formula & system & functional & remark & relative energy with respect to the ferroelectric Pca2_1 phase [meV per formula unit] \\
\hline
P42/nmc tetragonal HfO$_2$:(V,N), V on 12.5% of cation sites, N on 6.25% of anion sites & stress-free, one quasi-random Hf28V4O60N4 cell & HSE06 on r²SCAN+rVV10 geometries & the same calculation in r2SCAN+rVV10 missed its lab check; the tetragonal cell is distorted, and is tetragonal only on average & 10.9 \\
monoclinic (P21/c) Hf0.5Zr0.5O2 with Mn on 3.12% of the cation sites and compensating vacancies on 1.56% of the O sites & stress-free, one quasi-random Zr16Hf15MnO63 cell & r²SCAN & not checked against measurements & -53.6 \\